Calculated properties

crystal; functional; result
intralayer interstitial Li in free-standing monolayer MoTe2 (2H phase); dielectric-dependent range-separated hybrid r2SCAN; "most stable charge with Fermi level in mid gap 0.00 e; highest stable charge 1 e; lowest stable charge -1 e"
(Y_MoV_S) pair in suspended monolayer 2H-MoS2; rev-vdW-DF2; most stable charge with Fermi level in mid gap -1 e